DFT results

[r²SCAN] amorphous ternary oxide containing indium and zinc in a mole ratio of 1 to 2, O atom (bonded to 2 In and 2 Zn; 2.96 Å from the defect) at an O vacancy holding one H (charge -1; as H on metal; the missing O was bonded to 2 In and 2 Zn; nearest metals Zn at 1.9 Å, In at 2.1 Å, In at 2.3 Å, Zn at 2.7 Å and Zn at 3.2 Å) (remark: such values missed their lab check; a learned potential made the glass; it may ionize in a larger cell; metals trap two of the electrons, and in HSE06 such forms are almost never as stable as charge +1): quadrupole coupling C_Q of ¹⁷O = 1.70 MHz, field-gradient asymmetry η = 0.88